{"formula": "gas-phase reaction Rh(acac)(C2H4)2 + NH3 → Rh(NH2)(C2H4)2 + Hacac", "case": "acac: acetylacetonato", "xc": "ωB97M(2)//PBE0-D3(BJ)", "remark": "not checked against measurements", "ΔH_298K for the reaction [kJ mol⁻¹]": 180.8}
{"formula": "the gas-phase reaction IrH(CO)4 → Ir(CO)4 + H", "xc": "CCSD(T)//PBE0-D3(BJ)", "remark": "not checked against measurements", "ΔH_298K of reaction [kJ mol⁻¹]": 312.3}
{"formula": "the gas-phase reaction SnCl4 + H2O → SnCl3(OH) + HCl", "xc": "CCSD(T)//PBE0-D3(BJ)", "remark": "not checked against measurements", "ΔH_298K for the reaction [kJ mol⁻¹]": 53.2}
{"formula": "the gas-phase reaction MoO2Cl2 → MoOCl2 + O", "xc": "rev-vdW-DF2//PBE0-D3(BJ)", "remark": "not checked against measurements", "ΔH_298K of reaction [kJ mol⁻¹]": 674.5}
{"formula": "gas-phase reaction HfCl4 + SiH(NH2)3 → HfHCl3 + SiCl(NH2)3", "case": "second reactant: a molecular model of a hydride on nitride; surface modeled: silicon nitride", "xc": "CCSD(T)//ωB97X-D3(BJ)", "remark": "not checked against measurements; the pair has a much lower bound form, so the molecule may stay on the site instead", "298 K reaction enthalpy [kJ mol⁻¹]": 86.1}
{"formula": "the gas-phase reaction Ga(dmap)3 + H2O → Ga(OH)(dmap)2 + Hdmap", "case": "dmap: 1-dimethylamino-2-propoxo", "xc": "ωB97M-V//PBE0-D3(BJ)", "remark": "not checked against measurements", "ΔH_298K for the reaction [kJ mol⁻¹]": 1.7, "reaction Gibbs energy, ΔrG, at T = 298 K and p = 1 bar [kJ mol⁻¹]": -16, "reaction Gibbs energy, ΔrG, at T = 500 K and p = 1 bar [kJ mol⁻¹]": -30, "reaction Gibbs energy, ΔrG, at T = 700 K and p = 1 bar [kJ mol⁻¹]": -44}
{"formula": "the gas-phase reaction SnH3Et → SnH4 + C2H4", "xc": "PBE0-D3(BJ)", "remark": "not checked against measurements", "ΔH_298K for the reaction [kJ mol⁻¹]": 117.1, "entropy of reaction at 298 K and 1 bar [J/(mol K)]": 123}
{"formula": "gas-phase reaction MoO2Br2 + SiH3N(CH3)2 → MoO2(N(CH3)2)Br + SiH3Br", "xc": "CCSD(T)//ωB97X-D3(BJ)", "remark": "not checked against measurements", "298 K reaction enthalpy [kJ mol⁻¹]": -25.0}